## Sc6Ga2CN (Fm-3m)
r2SCAN meta-GGA results
absorption of a small sphere in water (400 to 700 nm): 11 μm²/μm³
absorption of a small sphere in water (700 to 1350 nm): 2.8 μm²/μm³

## Ba5Zn4In (P4/mmm)
r2SCAN meta-GGA results
absorption of a small sphere in water (400 to 700 nm): 37 μm²/μm³
absorption of a small sphere in water (700 to 1350 nm): 7.7 μm²/μm³

## Pd2AsTe (P-6m2)
r2SCAN meta-GGA results
absorption of a small sphere in water (400 to 700 nm): 24 μm²/μm³
absorption of a small sphere in water (700 to 1350 nm): 3.3 μm²/μm³

## Rh2Bi3 (R-3c)
r2SCAN meta-GGA results
absorption of a small sphere in water (400 to 700 nm): 13 μm²/μm³
absorption of a small sphere in water (700 to 1350 nm): 4.4 μm²/μm³